When LiLuS2 (R-3m) is calculated with r2SCAN+rVV10, the computed smallest direct band-gap energy Eg,dir is 3.52 eV.